Calculated properties

r2SCAN+rVV10 predicts that CHF3 on Ge(100)-(2×1) with each dimer atom capped by a single H (adsorbed without dissociation, 0.78/nm²) has a shortest nonbonded F···Ge distance between adsorbate F and surface Ge of 3.41 angstrom, a largest change in C-F bond length on adsorption of 0.006 angstrom and a largest change in C-H bond length on adsorption of 0.000 angstrom.
r2SCAN+rVV10 gives hexafluorobutadiene adsorbed on Si0.5Ge0.5(100)-(2×1), with one H on each dimer atom (adsorbed without dissociation, 0.82/nm²) (remark: one random arrangement of the alloy; at best metastable, as a reacted form is lower in r2SCAN+rVV10) a shortest nonbonded F···Ge distance between adsorbate F and surface Ge of 3.37 angstrom.